Compound & Case & Method & Harmonic vibrational frequency [cm^-1] \\
\hline
alpha-Al$_{2}$O$_{3}$ & H$_{i}$-Hf$_{Al}$ associate, charge 0, C3 symmetry, local vibrational mode: the 2nd highest of 2, 2-fold degenerate & HSE06 at r2SCAN's lattice & 1217 \\